Relaxed structures from a DFT study of these cases, among others:
- the reaction HCl(g) → HCl(surface, split or whole) on hydroxylated rutile SnO2(110), with 4.7 terminal OH and 4.7 bridging OH per nm², after adsorbing 0.8 HCl per nm²
- the removal of one surface atom as H2O(g) on hydroxylated rutile SnO2(110), with 4.7 terminal OH and 4.7 bridging OH per nm², after adsorbing 0.8 HCl per nm²
- the reaction HCl(g) → HCl(surface, split or whole) on hydroxylated rutile SnO2(110), with 4.7 terminal OH and 4.7 bridging OH per nm², after adsorbing 1.6 HCl per nm²
- the removal of one surface atom as H2O(g) on hydroxylated rutile SnO2(110), with 4.7 terminal OH and 4.7 bridging OH per nm², after adsorbing 1.6 HCl per nm²
- the reaction HCl(g) → HCl(surface, split or whole) on hydroxylated rutile SnO2(110), with 4.7 terminal OH and 4.7 bridging OH per nm², after adsorbing 3.1 HCl per nm²
- the removal of one surface atom as H2O(g) on hydroxylated rutile SnO2(110), with 4.7 terminal OH and 4.7 bridging OH per nm², after adsorbing 3.1 HCl per nm²
- the reaction HCl(g) → HCl(surface, split or whole) on hydroxylated rutile SnO2(110), with 4.7 terminal OH and 4.7 bridging OH per nm², after adsorbing 4.7 HCl per nm²
- the removal of one surface atom as H2O(g) on hydroxylated rutile SnO2(110), with 4.7 terminal OH and 4.7 bridging OH per nm², after adsorbing 4.7 HCl per nm²

They can include metastable forms and reference structures, such as a clean host or a free molecule. Learned potentials proposed many of the starting structures, and made any amorphous part.

The starting surface (H24O108Sn48), relaxed in r2SCAN+rVV10 with the first 90 atoms held:
180
Lattice="11.7086 0 0 4.0184 10.9974 0 0 0 34" pbc="T T F"
H 0.828 0.143 2.004
H 3.453 1.976 2.006
H 6.062 3.806 2
H 8.692 5.643 2.003
H 11.317 7.475 2.007
H 13.927 9.304 2.001
O 2.922 1.295 2.444
O 5.537 3.125 2.444
O 8.164 4.962 2.444
O 10.786 6.794 2.445
O 13.402 8.622 2.445
O 4.319 10.459 2.444
H 6.565 1.755 2.693
H 9.187 3.588 2.692
H 11.807 5.422 2.694
H 2.718 7.256 2.695
H 5.341 9.089 2.694
H 7.963 10.921 2.693
O 7.095 1.01 3.107
O 9.716 2.843 3.107
O 12.337 4.676 3.109
O 3.249 6.51 3.108
O 5.871 8.343 3.108
O 8.492 10.176 3.108
O 9.669 0.12 4.24
O 12.29 1.953 4.241
O 3.202 3.786 4.242
O 5.824 5.619 4.24
O 8.445 7.452 4.241
O 11.066 9.284 4.242
Sn 2.659 1.777 4.392
Sn 5.279 3.61 4.392
Sn 7.901 5.443 4.391
Sn 10.522 7.275 4.392
Sn 13.143 9.109 4.392
Sn 4.056 10.942 4.392
Sn 8.5 1.793 4.464
Sn 11.122 3.626 4.466
Sn 2.034 5.459 4.466
Sn 4.655 7.292 4.465
Sn 7.277 9.125 4.465
Sn 9.898 10.958 4.466
O 4.719 1.633 4.638
O 7.339 3.466 4.635
O 9.961 5.299 4.638
O 12.582 7.132 4.639
O 3.494 8.965 4.635
O 6.116 10.798 4.637
O 7.262 0.776 5.745
O 9.883 2.609 5.745
O 12.504 4.442 5.746
O 3.417 6.274 5.745
O 6.038 8.107 5.745
O 8.659 9.94 5.746
O 11.658 0.071 6.449
O 2.571 1.904 6.449
O 5.192 3.738 6.449
O 7.813 5.571 6.449
O 10.434 7.403 6.45
O 13.055 9.236 6.45
Sn 1.314 0.911 7.747
O 5.114 1.058 7.712
Sn 3.936 2.744 7.747
O 7.735 2.891 7.712
Sn 6.556 4.577 7.747
O 10.356 4.724 7.713
Sn 9.178 6.41 7.747
O 12.977 6.557 7.713
Sn 11.799 8.243 7.747
O 3.89 8.39 7.713
Sn 14.42 10.076 7.748
O 6.511 10.223 7.714
Sn 7.173 0.905 7.802
Sn 9.794 2.737 7.802
Sn 12.415 4.57 7.802
Sn 3.328 6.403 7.802
Sn 5.949 8.236 7.802
Sn 8.57 10.069 7.803
O 9.226 0.759 7.857
O 11.847 2.592 7.857
O 2.76 4.425 7.857
O 5.381 6.258 7.858
O 8.002 8.091 7.858
O 10.623 9.924 7.857
O 2.657 1.782 9.054
O 5.278 3.615 9.054
O 7.899 5.448 9.054
O 10.52 7.281 9.055
O 13.141 9.114 9.055
O 4.054 10.947 9.054
O 7.123 0.975 9.848
O 9.744 2.808 9.848
O 12.365 4.641 9.849
O 3.278 6.474 9.848
O 5.899 8.307 9.849
O 8.521 10.14 9.849
O 9.642 0.165 11.046
O 12.263 1.997 11.046
O 3.175 3.83 11.046
O 5.797 5.663 11.046
O 8.418 7.496 11.046
O 11.039 9.329 11.046
Sn 11.695 0.019 11.101
Sn 2.608 1.852 11.101
Sn 5.229 3.685 11.101
Sn 7.85 5.518 11.101
Sn 10.471 7.351 11.101
Sn 13.092 9.184 11.101
Sn 5.845 0.013 11.155
O 4.667 1.698 11.189
Sn 8.466 1.846 11.155
O 7.288 3.531 11.189
Sn 11.087 3.678 11.155
O 9.909 5.364 11.189
Sn 13.708 5.511 11.155
O 12.53 7.197 11.189
Sn 4.621 7.344 11.155
O 3.442 9.03 11.189
Sn 7.242 9.177 11.155
O 6.064 10.863 11.189
O 7.21 0.851 12.453
O 9.831 2.683 12.453
O 12.453 4.517 12.453
O 3.365 6.349 12.453
O 5.986 8.183 12.453
O 8.608 10.015 12.453
O 11.607 0.145 13.158
O 2.52 1.978 13.158
O 5.141 3.811 13.158
O 7.762 5.644 13.158
O 10.384 7.477 13.158
O 13.005 9.31 13.158
O 5.063 1.12 14.264
O 7.685 2.953 14.265
O 10.306 4.785 14.264
O 12.927 6.618 14.265
O 3.839 8.451 14.265
O 6.461 10.284 14.265
Sn 1.282 0.96 14.438
Sn 3.903 2.793 14.438
Sn 6.524 4.626 14.438
Sn 9.145 6.459 14.438
Sn 11.767 8.291 14.438
Sn 14.388 10.124 14.438
Sn 7.123 0.976 14.511
Sn 9.744 2.809 14.51
Sn 12.366 4.642 14.51
Sn 3.278 6.475 14.51
Sn 5.899 8.308 14.51
Sn 8.521 10.14 14.51
O 9.2 0.8 14.662
O 11.822 2.633 14.662
O 2.734 4.466 14.662
O 5.355 6.299 14.662
O 7.977 8.132 14.662
O 10.598 9.965 14.662
O 2.688 1.742 15.796
O 5.309 3.575 15.795
O 7.93 5.408 15.796
O 10.551 7.24 15.796
O 13.173 9.074 15.796
O 4.085 10.906 15.796
H 3.218 0.995 16.209
H 5.84 2.828 16.208
H 8.46 4.662 16.209
H 11.082 6.493 16.209
H 13.703 8.328 16.209
H 4.616 10.159 16.209
O 6.861 1.46 16.459
O 9.485 3.293 16.459
O 12.103 5.125 16.458
O 3.018 6.959 16.459
O 5.637 8.79 16.458
O 8.261 10.625 16.459
H 6.332 0.78 16.899
H 8.96 2.611 16.902
H 11.575 4.443 16.898
H 2.492 6.278 16.901
H 5.109 8.109 16.899
H 7.736 9.943 16.902

The surface at one coverage (ClH25O108Sn48), relaxed in r2SCAN+rVV10 with the first 90 atoms held:
182
Lattice="11.7086 0 0 4.0184 10.9974 0 0 0 34" pbc="T T F"
H 0.828 0.143 2.004
H 3.453 1.976 2.006
H 6.062 3.806 2
H 8.692 5.643 2.003
H 11.317 7.475 2.007
H 13.927 9.304 2.001
O 2.922 1.295 2.444
O 5.537 3.125 2.444
O 8.164 4.962 2.444
O 10.786 6.794 2.445
O 13.402 8.622 2.445
O 4.319 10.459 2.444
H 6.565 1.755 2.693
H 9.187 3.588 2.692
H 11.807 5.422 2.694
H 2.718 7.256 2.695
H 5.341 9.089 2.694
H 7.963 10.921 2.693
O 7.095 1.01 3.107
O 9.716 2.843 3.107
O 12.337 4.676 3.109
O 3.249 6.51 3.108
O 5.871 8.343 3.108
O 8.492 10.176 3.108
O 9.669 0.12 4.24
O 12.29 1.953 4.241
O 3.202 3.786 4.242
O 5.824 5.619 4.24
O 8.445 7.452 4.241
O 11.066 9.284 4.242
Sn 2.659 1.777 4.392
Sn 5.279 3.61 4.392
Sn 7.901 5.443 4.391
Sn 10.522 7.275 4.392
Sn 13.143 9.109 4.392
Sn 4.056 10.942 4.392
Sn 8.5 1.793 4.464
Sn 11.122 3.626 4.466
Sn 2.034 5.459 4.466
Sn 4.655 7.292 4.465
Sn 7.277 9.125 4.465
Sn 9.898 10.958 4.466
O 4.719 1.633 4.638
O 7.339 3.466 4.635
O 9.961 5.299 4.638
O 12.582 7.132 4.639
O 3.494 8.965 4.635
O 6.116 10.798 4.637
O 7.262 0.776 5.745
O 9.883 2.609 5.745
O 12.504 4.442 5.746
O 3.417 6.274 5.745
O 6.038 8.107 5.745
O 8.659 9.94 5.746
O 11.658 0.071 6.449
O 2.571 1.904 6.449
O 5.192 3.738 6.449
O 7.813 5.571 6.449
O 10.434 7.403 6.45
O 13.055 9.236 6.45
Sn 1.314 0.911 7.747
O 5.114 1.058 7.712
Sn 3.936 2.744 7.747
O 7.735 2.891 7.712
Sn 6.556 4.577 7.747
O 10.356 4.724 7.713
Sn 9.178 6.41 7.747
O 12.977 6.557 7.713
Sn 11.799 8.243 7.747
O 3.89 8.39 7.713
Sn 14.42 10.076 7.748
O 6.511 10.223 7.714
Sn 7.173 0.905 7.802
Sn 9.794 2.737 7.802
Sn 12.415 4.57 7.802
Sn 3.328 6.403 7.802
Sn 5.949 8.236 7.802
Sn 8.57 10.069 7.803
O 9.226 0.759 7.857
O 11.847 2.592 7.857
O 2.76 4.425 7.857
O 5.381 6.258 7.858
O 8.002 8.091 7.858
O 10.623 9.924 7.857
O 2.657 1.782 9.054
O 5.278 3.615 9.054
O 7.899 5.448 9.054
O 10.52 7.281 9.055
O 13.141 9.114 9.055
O 4.054 10.947 9.054
O 7.135 0.967 9.849
O 9.742 2.806 9.849
O 12.366 4.64 9.847
O 3.279 6.473 9.845
O 5.907 8.293 9.844
O 8.53 10.129 9.845
O 12.26 1.996 11.046
O 3.18 3.831 11.045
Sn 5.851 0.01 11.144
Sn 11.703 0.02 11.114
O 9.646 0.165 11.069
Sn 2.611 1.847 11.098
Sn 5.226 3.675 11.112
Sn 7.85 5.511 11.097
O 5.794 5.654 11.069
Sn 4.621 7.342 11.146
Sn 10.476 7.347 11.099
O 8.419 7.494 11.059
Sn 7.245 9.176 11.147
Sn 13.098 9.181 11.102
O 11.043 9.329 11.052
O 4.675 1.69 11.169
Sn 8.465 1.843 11.157
O 7.283 3.524 11.19
Sn 11.087 3.675 11.157
O 9.909 5.362 11.18
Sn 13.711 5.509 11.156
O 12.535 7.197 11.181
O 3.447 9.032 11.188
O 6.068 10.853 11.163
O 12.452 4.518 12.446
O 3.365 6.367 12.448
O 5.979 8.197 12.441
O 8.601 10.045 12.449
O 7.188 0.864 12.468
O 9.807 2.695 12.454
O 2.561 1.928 13.127
O 10.397 7.474 13.148
O 11.661 0.133 13.182
O 5.145 3.735 13.187
O 7.77 5.602 13.151
O 13.02 9.308 13.16
O 10.31 4.785 14.243
O 7.664 2.922 14.347
O 12.929 6.616 14.255
O 3.864 8.454 14.299
O 6.497 10.274 14.335
Sn 6.513 4.616 14.429
Sn 9.157 6.441 14.418
Sn 11.782 8.275 14.437
Sn 14.412 10.125 14.434
Sn 7.145 0.937 14.524
Sn 1.325 0.987 14.496
O 5.085 1.081 14.481
Sn 3.855 2.77 14.491
Sn 9.747 2.814 14.512
Sn 12.375 4.629 14.507
Sn 3.278 6.479 14.509
Sn 5.912 8.293 14.488
Sn 8.535 10.104 14.499
O 9.212 0.796 14.647
O 11.798 2.636 14.61
O 2.737 4.496 14.613
O 5.36 6.295 14.635
O 7.987 8.103 14.572
O 10.6 9.941 14.642
O 2.621 1.844 15.764
O 5.258 3.66 15.826
O 7.924 5.408 15.783
O 10.551 7.231 15.783
O 13.185 9.076 15.787
O 4.078 10.914 15.819
H 8.461 4.678 16.21
H 11.081 6.485 16.2
H 13.712 8.334 16.212
H 4.594 10.202 16.268
H 5.75 3 16.354
O 12.104 5.122 16.449
O 9.559 3.341 16.457
O 3.017 6.949 16.459
O 5.796 8.729 16.471
O 8.285 9.94 16.593
H 7.466 9.403 16.742
H 11.562 4.445 16.881
H 2.476 6.271 16.89
Cl 7.016 1.23 16.968
H 9.109 2.652 16.965
H 5.359 8.024 16.967
H 3.263 1.454 17.205
H 8.161 10.8 17.167
O 3.755 0.992 17.942
H 4.547 1.509 18.123

The surface at one coverage (Cl2H26O108Sn48), relaxed in r2SCAN+rVV10 with the first 90 atoms held:
184
Lattice="11.7086 0 0 4.0184 10.9974 0 0 0 34" pbc="T T F"
H 0.828 0.143 2.004
H 3.453 1.976 2.006
H 6.062 3.806 2
H 8.692 5.643 2.003
H 11.317 7.475 2.007
H 13.927 9.304 2.001
O 2.922 1.295 2.444
O 5.537 3.125 2.444
O 8.164 4.962 2.444
O 10.786 6.794 2.445
O 13.402 8.622 2.445
O 4.319 10.459 2.444
H 6.565 1.755 2.693
H 9.187 3.588 2.692
H 11.807 5.422 2.694
H 2.718 7.256 2.695
H 5.341 9.089 2.694
H 7.963 10.921 2.693
O 7.095 1.01 3.107
O 9.716 2.843 3.107
O 12.337 4.676 3.109
O 3.249 6.51 3.108
O 5.871 8.343 3.108
O 8.492 10.176 3.108
O 9.669 0.12 4.24
O 12.29 1.953 4.241
O 3.202 3.786 4.242
O 5.824 5.619 4.24
O 8.445 7.452 4.241
O 11.066 9.284 4.242
Sn 2.659 1.777 4.392
Sn 5.279 3.61 4.392
Sn 7.901 5.443 4.391
Sn 10.522 7.275 4.392
Sn 13.143 9.109 4.392
Sn 4.056 10.942 4.392
Sn 8.5 1.793 4.464
Sn 11.122 3.626 4.466
Sn 2.034 5.459 4.466
Sn 4.655 7.292 4.465
Sn 7.277 9.125 4.465
Sn 9.898 10.958 4.466
O 4.719 1.633 4.638
O 7.339 3.466 4.635
O 9.961 5.299 4.638
O 12.582 7.132 4.639
O 3.494 8.965 4.635
O 6.116 10.798 4.637
O 7.262 0.776 5.745
O 9.883 2.609 5.745
O 12.504 4.442 5.746
O 3.417 6.274 5.745
O 6.038 8.107 5.745
O 8.659 9.94 5.746
O 11.658 0.071 6.449
O 2.571 1.904 6.449
O 5.192 3.738 6.449
O 7.813 5.571 6.449
O 10.434 7.403 6.45
O 13.055 9.236 6.45
Sn 1.314 0.911 7.747
O 5.114 1.058 7.712
Sn 3.936 2.744 7.747
O 7.735 2.891 7.712
Sn 6.556 4.577 7.747
O 10.356 4.724 7.713
Sn 9.178 6.41 7.747
O 12.977 6.557 7.713
Sn 11.799 8.243 7.747
O 3.89 8.39 7.713
Sn 14.42 10.076 7.748
O 6.511 10.223 7.714
Sn 7.173 0.905 7.802
Sn 9.794 2.737 7.802
Sn 12.415 4.57 7.802
Sn 3.328 6.403 7.802
Sn 5.949 8.236 7.802
Sn 8.57 10.069 7.803
O 9.226 0.759 7.857
O 11.847 2.592 7.857
O 2.76 4.425 7.857
O 5.381 6.258 7.858
O 8.002 8.091 7.858
O 10.623 9.924 7.857
O 2.657 1.782 9.054
O 5.278 3.615 9.054
O 7.899 5.448 9.054
O 10.52 7.281 9.055
O 13.141 9.114 9.055
O 4.054 10.947 9.054
O 7.127 0.959 9.845
O 9.753 2.796 9.843
O 12.379 4.632 9.846
O 3.282 6.457 9.845
O 5.908 8.295 9.843
O 8.534 10.131 9.846
Sn 11.702 0.009 11.095
O 9.639 0.16 11.057
Sn 2.609 1.842 11.114
Sn 8.468 1.84 11.146
O 12.27 1.998 11.05
Sn 5.238 3.678 11.112
Sn 11.095 3.675 11.142
O 3.179 3.823 11.091
Sn 7.857 5.508 11.094
O 5.794 5.659 11.057
Sn 4.623 7.339 11.146
Sn 10.473 7.341 11.114
O 8.425 7.496 11.051
Sn 7.25 9.174 11.142
Sn 13.101 9.176 11.113
O 11.042 9.322 11.091
Sn 5.845 0.009 11.152
O 4.665 1.692 11.19
O 7.292 3.519 11.152
O 9.922 5.358 11.163
Sn 13.709 5.507 11.152
O 12.528 7.191 11.19
O 3.447 9.018 11.152
O 6.077 10.856 11.163
O 7.178 0.884 12.446
O 9.822 2.715 12.439
O 3.333 6.383 12.446
O 5.977 8.214 12.439
O 12.436 4.537 12.46
O 8.591 10.036 12.46
O 11.657 0.088 13.116
O 7.812 5.586 13.116
O 2.532 1.911 13.191
O 5.203 3.756 13.177
O 10.396 7.41 13.191
O 13.067 9.255 13.177
O 7.72 2.95 14.326
O 3.875 8.448 14.325
O 5.063 1.091 14.375
Sn 3.915 2.782 14.429
O 10.339 4.755 14.43
O 12.926 6.589 14.374
Sn 11.779 8.28 14.429
O 6.494 10.254 14.43
O 9.185 0.783 14.533
Sn 1.252 0.909 14.483
Sn 7.136 0.971 14.497
Sn 9.756 2.782 14.486
Sn 6.571 4.643 14.484
Sn 12.393 4.603 14.517
O 5.34 6.282 14.533
Sn 9.116 6.408 14.482
Sn 3.291 6.47 14.497
Sn 5.911 8.281 14.486
Sn 8.548 10.102 14.517
Sn 14.435 10.141 14.484
O 11.818 2.633 14.618
O 2.756 4.461 14.613
O 7.973 8.131 14.618
O 10.62 9.96 14.613
O 2.632 1.832 15.822
O 5.289 3.584 15.81
O 7.87 5.493 15.754
O 10.496 7.33 15.822
O 13.153 9.082 15.81
O 4.025 10.991 15.754
H 5.816 2.879 16.261
H 13.681 8.376 16.26
H 3.088 1.184 16.394
H 10.951 6.683 16.394
O 7.037 1.467 16.471
O 3.189 6.966 16.471
O 9.471 2.779 16.57
O 5.628 8.278 16.57
H 8.622 2.305 16.753
H 4.78 7.806 16.755
H 6.646 0.766 17.01
Cl 12.295 4.859 16.956
H 2.794 6.266 17.008
Cl 8.451 10.357 16.956
H 11.529 0.917 17.095
H 10.238 2.321 17.119
H 7.687 6.42 17.092
H 6.398 7.819 17.119
O 11.328 1.622 17.775
H 12.079 2.227 17.768
O 7.489 7.127 17.77
H 8.237 7.736 17.754

The surface at one coverage (Cl4H28O108Sn48), relaxed in r2SCAN+rVV10 with the first 90 atoms held:
188
Lattice="11.7086 0 0 4.0184 10.9974 0 0 0 34" pbc="T T F"
H 0.828 0.143 2.004
H 3.453 1.976 2.006
H 6.062 3.806 2
H 8.692 5.643 2.003
H 11.317 7.475 2.007
H 13.927 9.304 2.001
O 2.922 1.295 2.444
O 5.537 3.125 2.444
O 8.164 4.962 2.444
O 10.786 6.794 2.445
O 13.402 8.622 2.445
O 4.319 10.459 2.444
H 6.565 1.755 2.693
H 9.187 3.588 2.692
H 11.807 5.422 2.694
H 2.718 7.256 2.695
H 5.341 9.089 2.694
H 7.963 10.921 2.693
O 7.095 1.01 3.107
O 9.716 2.843 3.107
O 12.337 4.676 3.109
O 3.249 6.51 3.108
O 5.871 8.343 3.108
O 8.492 10.176 3.108
O 9.669 0.12 4.24
O 12.29 1.953 4.241
O 3.202 3.786 4.242
O 5.824 5.619 4.24
O 8.445 7.452 4.241
O 11.066 9.284 4.242
Sn 2.659 1.777 4.392
Sn 5.279 3.61 4.392
Sn 7.901 5.443 4.391
Sn 10.522 7.275 4.392
Sn 13.143 9.109 4.392
Sn 4.056 10.942 4.392
Sn 8.5 1.793 4.464
Sn 11.122 3.626 4.466
Sn 2.034 5.459 4.466
Sn 4.655 7.292 4.465
Sn 7.277 9.125 4.465
Sn 9.898 10.958 4.466
O 4.719 1.633 4.638
O 7.339 3.466 4.635
O 9.961 5.299 4.638
O 12.582 7.132 4.639
O 3.494 8.965 4.635
O 6.116 10.798 4.637
O 7.262 0.776 5.745
O 9.883 2.609 5.745
O 12.504 4.442 5.746
O 3.417 6.274 5.745
O 6.038 8.107 5.745
O 8.659 9.94 5.746
O 11.658 0.071 6.449
O 2.571 1.904 6.449
O 5.192 3.738 6.449
O 7.813 5.571 6.449
O 10.434 7.403 6.45
O 13.055 9.236 6.45
Sn 1.314 0.911 7.747
O 5.114 1.058 7.712
Sn 3.936 2.744 7.747
O 7.735 2.891 7.712
Sn 6.556 4.577 7.747
O 10.356 4.724 7.713
Sn 9.178 6.41 7.747
O 12.977 6.557 7.713
Sn 11.799 8.243 7.747
O 3.89 8.39 7.713
Sn 14.42 10.076 7.748
O 6.511 10.223 7.714
Sn 7.173 0.905 7.802
Sn 9.794 2.737 7.802
Sn 12.415 4.57 7.802
Sn 3.328 6.403 7.802
Sn 5.949 8.236 7.802
Sn 8.57 10.069 7.803
O 9.226 0.759 7.857
O 11.847 2.592 7.857
O 2.76 4.425 7.857
O 5.381 6.258 7.858
O 8.002 8.091 7.858
O 10.623 9.924 7.857
O 2.657 1.782 9.054
O 5.278 3.615 9.054
O 7.899 5.448 9.054
O 10.52 7.281 9.055
O 13.141 9.114 9.055
O 4.054 10.947 9.054
O 7.149 0.941 9.846
O 9.758 2.785 9.85
O 12.375 4.62 9.841
O 3.297 6.457 9.843
O 5.926 8.276 9.851
O 8.54 10.101 9.853
Sn 0.005 0.005 11.113
Sn 5.847 0 11.147
O 9.653 0.16 11.099
O 4.68 1.681 11.129
Sn 2.621 1.832 11.095
O 12.266 1.989 11.074
Sn 5.237 3.662 11.107
O 3.182 3.824 11.076
Sn 7.86 5.499 11.105
Sn 13.714 5.502 11.136
O 5.802 5.649 11.107
Sn 10.483 7.328 11.103
O 8.426 7.484 11.101
Sn 13.108 9.17 11.099
O 11.046 9.315 11.107
O 6.073 10.844 11.139
Sn 8.475 1.841 11.152
O 7.296 3.517 11.153
Sn 11.089 3.664 11.15
O 9.915 5.348 11.152
O 12.537 7.188 11.158
Sn 4.632 7.341 11.153
O 3.454 9.024 11.157
Sn 7.251 9.169 11.172
O 7.174 0.905 12.439
O 12.41 4.564 12.433
O 3.315 6.414 12.435
O 9.793 2.74 12.48
O 5.956 8.227 12.462
O 8.577 10.077 12.479
O 2.612 1.844 13.12
O 11.704 0.066 13.174
O 5.214 3.653 13.164
O 7.854 5.504 13.163
O 10.45 7.347 13.166
O 13.093 9.218 13.158
O 2.746 4.455 14.448
Sn 6.526 4.583 14.433
O 12.909 6.573 14.395
Sn 11.79 8.262 14.411
O 3.881 8.428 14.397
Sn 14.434 10.101 14.448
O 9.206 0.752 14.539
Sn 1.346 0.943 14.484
Sn 7.161 0.923 14.476
O 5.132 1.076 14.516
O 11.843 2.631 14.534
Sn 3.891 2.738 14.477
O 7.715 2.902 14.471
Sn 12.41 4.587 14.48
O 10.362 4.769 14.517
O 5.348 6.262 14.477
Sn 3.294 6.437 14.485
Sn 9.156 6.415 14.465
O 7.993 8.085 14.494
Sn 5.934 8.243 14.533
O 10.652 9.939 14.492
O 6.503 10.217 14.484
Sn 9.784 2.764 14.552
Sn 8.556 10.092 14.555
O 11.706 0.023 15.745
O 2.641 1.816 15.735
O 5.179 3.746 15.745
O 7.847 5.471 15.733
O 10.48 7.37 15.808
O 13.159 9.078 15.796
H 13.636 8.348 16.257
H 10.046 8.015 16.401
O 2.875 6.662 16.463
O 7.279 0.956 16.615
O 12.617 4.811 16.605
H 5.344 3.393 16.688
H 13.334 5.493 16.737
H 0.199 0.014 16.751
H 7.703 5.429 16.754
H 8.097 1.433 16.889
Cl 8.74 9.944 16.943
Cl 9.768 2.756 16.965
H 3.672 6.857 16.977
Cl 5.753 8.138 16.968
H 2.276 2.355 17.111
H 6.549 1.372 17.165
H 12.898 4.015 17.159
O 1.877 2.752 17.955
O 0.764 0.16 18.146
O 7.293 5.323 18.178
H 5.554 10.577 18.175
H 1.104 1.071 18.265
H 6.654 6.032 18.319
Cl 5.548 2.672 18.375
H 6.818 4.485 18.371
H 2.64 2.946 18.516

The surface at one coverage (Cl6H30O108Sn48), relaxed in r2SCAN+rVV10 with the first 90 atoms held:
192
Lattice="11.7086 0 0 4.0184 10.9974 0 0 0 34" pbc="T T F"
H 0.828 0.143 2.004
H 3.453 1.976 2.006
H 6.062 3.806 2
H 8.692 5.643 2.003
H 11.317 7.475 2.007
H 13.927 9.304 2.001
O 2.922 1.295 2.444
O 5.537 3.125 2.444
O 8.164 4.962 2.444
O 10.786 6.794 2.445
O 13.402 8.622 2.445
O 4.319 10.459 2.444
H 6.565 1.755 2.693
H 9.187 3.588 2.692
H 11.807 5.422 2.694
H 2.718 7.256 2.695
H 5.341 9.089 2.694
H 7.963 10.921 2.693
O 7.095 1.01 3.107
O 9.716 2.843 3.107
O 12.337 4.676 3.109
O 3.249 6.51 3.108
O 5.871 8.343 3.108
O 8.492 10.176 3.108
O 9.669 0.12 4.24
O 12.29 1.953 4.241
O 3.202 3.786 4.242
O 5.824 5.619 4.24
O 8.445 7.452 4.241
O 11.066 9.284 4.242
Sn 2.659 1.777 4.392
Sn 5.279 3.61 4.392
Sn 7.901 5.443 4.391
Sn 10.522 7.275 4.392
Sn 13.143 9.109 4.392
Sn 4.056 10.942 4.392
Sn 8.5 1.793 4.464
Sn 11.122 3.626 4.466
Sn 2.034 5.459 4.466
Sn 4.655 7.292 4.465
Sn 7.277 9.125 4.465
Sn 9.898 10.958 4.466
O 4.719 1.633 4.638
O 7.339 3.466 4.635
O 9.961 5.299 4.638
O 12.582 7.132 4.639
O 3.494 8.965 4.635
O 6.116 10.798 4.637
O 7.262 0.776 5.745
O 9.883 2.609 5.745
O 12.504 4.442 5.746
O 3.417 6.274 5.745
O 6.038 8.107 5.745
O 8.659 9.94 5.746
O 11.658 0.071 6.449
O 2.571 1.904 6.449
O 5.192 3.738 6.449
O 7.813 5.571 6.449
O 10.434 7.403 6.45
O 13.055 9.236 6.45
Sn 1.314 0.911 7.747
O 5.114 1.058 7.712
Sn 3.936 2.744 7.747
O 7.735 2.891 7.712
Sn 6.556 4.577 7.747
O 10.356 4.724 7.713
Sn 9.178 6.41 7.747
O 12.977 6.557 7.713
Sn 11.799 8.243 7.747
O 3.89 8.39 7.713
Sn 14.42 10.076 7.748
O 6.511 10.223 7.714
Sn 7.173 0.905 7.802
Sn 9.794 2.737 7.802
Sn 12.415 4.57 7.802
Sn 3.328 6.403 7.802
Sn 5.949 8.236 7.802
Sn 8.57 10.069 7.803
O 9.226 0.759 7.857
O 11.847 2.592 7.857
O 2.76 4.425 7.857
O 5.381 6.258 7.858
O 8.002 8.091 7.858
O 10.623 9.924 7.857
O 2.657 1.782 9.054
O 5.278 3.615 9.054
O 7.899 5.448 9.054
O 10.52 7.281 9.055
O 13.141 9.114 9.055
O 4.054 10.947 9.054
O 7.15 0.956 9.849
O 12.381 4.615 9.841
O 3.304 6.455 9.849
O 8.536 10.114 9.841
O 9.756 2.778 9.851
O 5.911 8.277 9.851
Sn 5.856 0.008 11.135
Sn 11.705 0.002 11.106
O 9.647 0.154 11.092
O 4.676 1.687 11.149
Sn 2.62 1.834 11.099
O 12.27 1.988 11.09
Sn 5.243 3.667 11.105
Sn 11.085 3.665 11.146
O 3.184 3.821 11.092
Sn 2.011 5.507 11.135
Sn 7.86 5.501 11.106
O 5.802 5.653 11.092
O 12.539 7.185 11.149
Sn 10.483 7.333 11.1
O 8.425 7.487 11.09
Sn 7.24 9.164 11.146
Sn 13.107 9.166 11.105
O 11.047 9.32 11.092
Sn 8.475 1.838 11.176
O 7.298 3.519 11.156
O 9.915 5.351 11.152
Sn 4.629 7.337 11.176
O 3.452 9.018 11.156
O 6.07 10.85 11.153
O 12.419 4.568 12.422
O 8.574 10.067 12.422
O 7.165 0.9 12.461
O 9.805 2.733 12.474
O 3.32 6.399 12.461
O 5.96 8.232 12.475
O 11.675 0.039 13.161
O 2.601 1.862 13.154
O 5.225 3.698 13.162
O 7.829 5.537 13.161
O 10.464 7.36 13.155
O 13.088 9.196 13.162
Sn 1.298 0.929 14.441
O 5.081 1.081 14.431
Sn 3.919 2.772 14.438
O 7.716 2.923 14.45
O 10.342 4.755 14.426
Sn 9.161 6.428 14.441
O 12.944 6.58 14.432
Sn 11.781 8.27 14.439
O 3.871 8.421 14.449
O 6.497 10.254 14.426
O 9.202 0.774 14.499
Sn 7.148 0.939 14.528
O 11.861 2.63 14.514
O 2.729 4.439 14.509
Sn 6.539 4.599 14.469
Sn 12.383 4.607 14.454
O 5.356 6.273 14.501
Sn 3.303 6.438 14.527
O 8.016 8.129 14.514
O 10.592 9.938 14.507
Sn 8.537 10.106 14.453
Sn 14.403 10.098 14.468
Sn 9.779 2.762 14.557
Sn 5.934 8.261 14.557
O 11.699 0.027 15.733
O 2.664 1.775 15.744
O 5.233 3.65 15.743
O 7.854 5.527 15.734
O 10.527 7.273 15.744
O 13.095 9.152 15.742
O 12.373 4.779 16.58
O 8.526 10.281 16.58
H 2.405 2.095 16.666
H 10.269 7.598 16.666
H 5.085 3.743 16.763
H 13.096 5.402 16.843
H 7.966 5.479 16.77
H 12.955 9.238 16.764
H 9.251 10.902 16.842
H 4.112 10.977 16.768
Cl 9.875 2.804 16.949
Cl 6.03 8.305 16.949
Cl 6.99 0.972 16.95
Cl 3.14 6.478 16.951
H 12.542 3.965 17.137
H 8.693 9.468 17.137
O 4.794 3.854 18.214
O 8.214 5.437 18.194
O 12.682 9.33 18.22
O 4.343 10.935 18.201
H 8.867 4.733 18.307
H 4.985 10.223 18.326
H 0.781 0.77 18.443
Cl 1.832 2.694 18.378
H 3.905 3.485 18.394
H 4.709 4.798 18.398
H 8.663 6.274 18.436
Cl 9.707 8.204 18.378
H 11.779 8.994 18.398
H 12.645 10.269 18.439
